Q: What does ωB97M-V//r²SCAN+rVV10 give for the reaction O-H* + Ru(tmm)(CO)3 → O-Ru(CO)3(tmm·H)* (Ru(tmm)(CO)3 = tricarbonyl(trimethylenemethane)ruthenium) at a full inhibitor layer of butyl(dimethylamino)dimethylsilane (bound by SiMe2(nBu)(NMe2) + H* → SiC6H15* + C2H7N; 0.7 per nm²) on methylated amorphous SiO2 (a model of SiOCH), with 2.8 Si-CH3 and 1.4 OH per nm² (1.45 nm² cell) (remark: not checked against measurements; a higher saddle may lie on the way; an unconfirmed saddle; one patch of a glass that a learned potential made; the slab may have a lower form)?
A: The ETS relative to the separated reactants is 1.10 eV, the activation barrier from the adsorbed state is 1.80 eV and the ETS(inhibited) − ETS(uninhibited), each at its best site is 0.47 eV.

Task: estimate the HSE06 on r²SCAN geometries result for a Zn atom (bonded to 4 O; 2.38 Å from the defect) at an O vacancy holding two H (charge +2; as one H on metal and a hydroxyl; the missing O was bonded to 1 In and 3 Zn; nearest metals Zn at 1.9 Å, Zn at 2.2 Å, In at 2.3 Å, Zn at 2.8 Å and Zn at 3.1 Å) in a-InZnO (In:Zn = 1:5) (remark: such values missed their lab check; a learned potential made the glass).
Answer: ⁶⁷Zn C_Q 20.5 MHz

Task: estimate the rev-vdW-DF2//r²SCAN+rVV10 result for the reaction Mo(C6H6)2 → C12H11Mo* + H* (by C-H scission, on the surface's metal atoms) at a full inhibitor layer of aniline (bound by aniline → C6H6N* + ½ H2; 4.5 per nm²) on bare (100) face of TiN (1.78 nm² surface unit cell) (remark: not checked against measurements; a spectator ligand has slipped on or left its metal; a structure isn't fully relaxed).
Answer: ETS relative to the separated reactants 3.85 eV and ETS(inhibited) − ETS(uninhibited), each at its best site 3.37 eV

Task: estimate the CCSD(T)//ωB97X-D3(BJ) result for the gas-phase ion-pair formation e⁻ + Ru(allyl)2 → Ru(allyl)⁺ + allyl⁻ + e⁻ (remark: not checked against measurements; a ground state's spin is unsure).
Answer: thermochemical threshold at 0 K 9.51 eV

Q: What does RPBE-D3//r²SCAN+rVV10 give for HCl adsorbed on hydroxylated anatase TiO2(001), with 4.7 terminal OH per nm² (coverage 0.78 per nm², intact) (remark: not checked against measurements; the real surface's reconstruction is left out)?
A: The adsorbate binding energy Eb (more negative = stronger binding) is -0.47 eV.

Q: What does rev-vdW-DF2 give for solid Os2(C5HF6N2)2(CO)6 (C5HF6N2 has SMILES FC(F)(F)c1cc(C(F)(F)F)[n-]n1) (P-421m molecular crystal with 2 formula units in the primitive unit cell)?
A: The average Os-C bond distance is 1.920 Å, the average Os-N bond distance is 2.134 Å, the mean bridged Os-Os distance is 2.788 Å, the shortest intermolecular d(O···C) is 3.16 Å, the shortest intermolecular d(O···N) is 3.06 Å and the minimum intermolecular F–F distance is 2.92 Å.

Q: What does r2SCAN give for lithium metaniobate in R3c, no. 161 (LiNbO3 prototype, fully relaxed shear in the (01-12)[01-1-1] slip system)?
A: The strain energy at 15.8% shear strain is 59.2 meV atom⁻¹ and the strain energy at 16.6% shear strain is 65.0 meV atom⁻¹.

Q: What does DD-r²SCAN give for a Na-for-Hf substitution in monoclinic hafnium(IV) oxide in P21/c, no. 14 (net magnetization 3 μB (q = +2), 2 μB (q = +1)) (remark: the spin is unsure; the same atoms are lower as another defect; the host also self-traps holes; such values missed their lab check)?
A: The vertical hole photoionization energy of the defect in charge state +2 is 2.33 eV.

Q: What does ωB97M-V//ωB97X-D3(BJ) give for the gas-phase dissociative electron attachment e⁻ + RuCp(dmpd) → Ru(dmpd) + Cp⁻ (dmpd: 2,4-dimethylpentadienyl) (remark: not checked against measurements)?
A: The thermochemical threshold at 0 K is 3.56 eV.

Q: What does binary-encounter-Bethe (BEB) theory on Hartree-Fock orbitals with an ωB97M-V threshold give for gaseous GeMe3(OAc) (name: (acetato)trimethylgermane) (remark: not checked against measurements)?
A: The total ionisation cross section σ_ion for 10 eV electrons is 0.0378 Å², the total ionisation cross section σ_ion for 12 eV electrons is 0.621 Å², the total ionisation cross section σ_ion for 15 eV electrons is 1.86 Å², the total ionisation cross section σ_ion for 20 eV electrons is 5.87 Å², the total ionisation cross section σ_ion for 30 eV electrons is 12.1 Å² and the total ionisation cross section σ_ion for 50 eV electrons is 17.5 Å².

Q: What does B2GP-PLYP-D3(BJ)//ωB97X-D3(BJ) give for the gas-phase DI channel e⁻ + IrO(OH)2 → 2e⁻ + Ir(OH)2⁺ + O (remark: not checked against measurements; includes a large, rough spin-orbit shift)?
A: The thermochemical threshold at 0 K is 13.42 eV.

Q: What does RPBE//rev-vdW-DF2 give for COOH* → CO2* + H* on Ni/Si-terminated NiSi(111) (remark: not checked against measurements)?
A: The ΔrE for separately adsorbed species is -0.63 eV.

Task: estimate the LAK on r²SCAN geometries result for an O atom (bonded to 2 In, 1 Ga and 1 Zn; 3.23 Å from the defect) at an O vacancy (charge 0; the missing O was bonded to 2 Ga and 1 Zn; nearest metals Ga at 2.1 Å, Ga at 2.4 Å, Zn at 2.6 Å, In at 3.6 Å and In at 3.6 Å) in amorphous InGaZnO4 of low density (4.75 g/cm³) (remark: such values missed their lab check; a learned potential made the glass).
Answer: ¹⁷O NMR quadrupolar coupling parameter C_Q -2.36 MHz

Task: estimate the RPBE//r²SCAN+rVV10 result for the reaction LaCp3 → La(C5H5)2* + C5H5* (LaCp3 = tris(cyclopentadienyl)lanthanum) on bare W(110) (1.13 nm² cell) (remark: not checked against measurements).
Answer: ΔEr for forming the adsorbed products from the non-interacting reactants -0.53 eV

Task: estimate the ωB97M-V//ωB97X-D3(BJ) result for the gas-phase electron-impact dissociative ionization IrCl2 + e⁻ → Cl⁺ + IrCl + 2e⁻ (remark: not checked against measurements).
Answer: thermochemical threshold at 0 K 16.90 eV

Q: What does ωB97M-V/SMD//B3LYP-D4 with 12 explicit outer waters give for [Ag(NH2OH)(H2O)2]⁺(aq) (trigonal planar, singlet, ligand bound by 1 amine N, protonated at O on N; ligand, in any protonation state: hydroxylamine)?
A: The combined IAO charge of all outer-sphere H2O molecules is 0.28 e.

Q: What does CCSD(T)//ωB97X-D3(BJ) give for the gas-phase dissociative electron attachment e⁻ + Ta(NtBu)H3 → Ta(NtBu)H2 + H⁻ (remark: not checked against measurements)?
A: The thermochemical threshold at 0 K is 2.71 eV.

Q: What does r²SCAN+rVV10 give for one potassium atom on an unsupported 1H-MoS2 monolayer with two neighbouring sulfur vacancies on the upper side (adsorbed state for incidence from below) (remark: this method missed its lab check)?
A: The h above the central plane of the sheet is -4.05 Å.

Q: What does PBE0-D3(BJ)//ωB97X-D3(BJ) give for the gas-phase dissociation SbPhCl2 → SbCl2 + Ph (remark: not checked against measurements)?
A: The bond strength (BDE, 0 K) is 2.85 eV.

Task: estimate the r²SCAN-D4//ωB97X-D3(BJ) result for the gas-phase dissociative ionization e⁻ + ZrCl(OMe)2 → ZrCl(OMe) + OCH3⁺ (rearranged) + 2 e⁻ (remark: not checked against measurements; a ground state's spin is unsure).
Answer: thermochemical threshold at 0 K 12.46 eV

Q: What does binary-encounter-Bethe (BEB) theory on Hartree-Fock orbitals with an ωB97M-V threshold give for gaseous ZnMe(tBu) (name: (tert-butyl)(methyl)zinc) (remark: not checked against measurements)?
A: The total ionisation cross section σ_ion for 10 eV electrons is 0.322 Å², the total ionisation cross section σ_ion for 12 eV electrons is 0.788 Å², the total ionisation cross section σ_ion for 15 eV electrons is 2.26 Å², the total ionisation cross section σ_ion for 20 eV electrons is 5.94 Å², the total ionisation cross section σ_ion for 30 eV electrons is 11.3 Å² and the total ionisation cross section σ_ion for 50 eV electrons is 15.8 Å².

Task: estimate the r2SCAN result for a Ga atom (bonded to 4 O; 3.42 Å from the defect) at interstitial H (charge -1; as H on metal; nearest metals In at 1.8 Å, Zn at 2.0 Å, In at 2.8 Å, Ga at 2.9 Å and Zn at 3.2 Å) in amorphous In-Ga-Zn oxide (In:Ga:Zn = 1:3:2) (remark: such values missed their lab check; a learned potential made the glass; usually not the lowest form at this charge).
Answer: nuclear quadrupole coupling constant C_Q of ⁷¹Ga 12.9 MHz and asymmetry parameter η of the electric field gradient tensor 0.51

Task: estimate the r²SCAN-D4//ωB97X-D3(BJ) result for the dipolar dissociation (DD) channel e⁻ + MoO2F2 → F⁻ + [MoO2F]⁺ + e⁻ (gas phase) (remark: not checked against measurements).
Answer: thermochemical threshold at 0 K 11.98 eV

Task: estimate the r2SCAN result for a Ga dangling bond with two As and one O back-bond near the Al2O3/cation-terminated In0.5Ga0.5As(001) interface (0.5 Å into the In0.5Ga0.5As from interface 1, the upper cation-terminated (001) face of In0.5Ga0.5As against Al2O3, total charge +1, reaction: Ga-H → bare Ga + H in a nearby bond) (remark: one path at one site in one model; the bonds that change differ from those named; a higher saddle may be missing; not checked against measurements).
Answer: ETS − EFS 0.95 eV

Task: estimate the ωB97X-D3(BJ) result for Ir(acac)(CO)2 + NH3 → IrH(acac)(NH2)(CO)2 (gas-phase oxidative addition) (acac: acetylacetonate).
Answer: ΔS‡ (298 K, 1 bar, singlet path, vs. separated reactants) -117.4 J/(mol K) and ZPVE term in the enthalpy barrier for the singlet channel with respect to infinitely separated reactants -7.5 kJ mol⁻¹

Task: estimate the r²SCAN+rVV10 result for an antiparallel HfSe2/GaSe heterobilayer with AbbA BaC stacking (HfSe2 on top) (stacking listed bottom to top, anions in uppercase, layers strained to a common in-plane lattice constant) (remark: not checked against measurements).
Answer: spacing of the atomic planes bounding the van der Waals gap 3.291 Å, Δφ (electrostatic potential in vacuum, above minus below) -6.9 mV, interlayer shear mode (SM) frequency for rigid layers 10.8 1/cm, interlayer breathing frequency ωLB in the rigid-layer model 25.4 1/cm and interlayer electron transfer (bottom to top) 0.17 ×10¹² cm⁻²

Q: What does r²SCAN on HSE06 geometries give for substitutional C next to substitutional Zn in c-elemental silicon (charge -1, spin 1/2, about Cs symmetry, nucleus: Si with 4 Si at 2.36 to 2.38 Å, 3.9 Å from the atom with the most spin, mean of 2 alike)?
A: The Voronoi spin population of the atom is 0.033 electrons.

Task: estimate the harmonic transition-state theory on r²SCAN+rVV10//rev-vdW-DF2 result for the surface step NH3* + F* → NH2* + HF* on an Mo(110) slab carrying 10.7 preadsorbed F atoms per nm² (1.12 nm² surface supercell) (remark: the same calculation in rev-vdW-DF2 missed its lab check on clean surfaces' barriers; the layer rearranges into a higher form than its reference, and a lower one may exist; the layer has a lower arrangement that the search missed).
Answer: common logarithm of the rate constant of the forward reaction in s⁻¹ per site, at 200 °C and unit coverages 1.5, common logarithm of the rate constant of the forward reaction in s⁻¹ per site, at 300 °C and unit coverages 3.4 and common logarithm of the rate constant of the forward reaction in s⁻¹ per site, at 400 °C and unit coverages 4.7

Task: estimate the HSE06 result for a Ga dangling bond (backed by three As) with added H near the interface of HfO2 on GaAs(110) (0.9 Å below interface 1 on the GaAs side, top HfO2/GaAs(110) interface) (remark: one site in one model; shallow levels aren't counted; a lower structure may be missing).
Answer: stable charge state for EF from EV to EC in GaAs 0.00 e

Task: estimate the r²SCAN on r²SCAN+rVV10 geometries result for a surface N atom (bonded to H and 2 Si; 1.9 Å below the surface's top heavy atom; one of 9 alike) of β-Si3N4(0001) with 6.0 Cl and 6.0 NH per nm².
Answer: ground-state q_Bader(N) -2.01 e and final-state Bader charge of N, including the core-hole charge -1.59 e

Task: estimate the r2SCAN result for w-GaN:B with B at 8.33% of cation sites ((0001) film, equibiaxial strain -2%, one SQS realization (Ga44B4N48), single polarization domain) (remark: the same calculation in r2SCAN+rVV10 missed its lab check).
Answer: effective piezoelectric coefficient d33,f of a clamped film along the film normal 0.31 pm/V

Q: What does DD-RSH-CAM give for a C-for-Se substitution in cadmoselite (cadmium(II) selenide)?
A: The zero-phonon energy for hole capture at a centre of charge -1 is 1.13 eV, the E_rel (h⁺ capture at q = -1) is 0.50 eV, the average phonon energy ⟨ħω⟩ for hole trapping at a defect of charge -1 is 19 meV, the S (Huang–Rhys, lower bound) for h⁺ capture at q = -1 is 26.3, the ΔEb (classical, nonradiative hole capture, q = -1) is 0.20 eV and the free-to-bound emission peak (radiative hole capture, initial q = -1) is 0.63 eV.